According to rev-vdW-DF2, the cyclo[CCCH₂CHCCCHCH] surface species on iridium (100) has a minimum adsorbate–surface C–Ir distance of 2.05 Å and a d_max(C-C) within the adsorbate of 1.53 Å.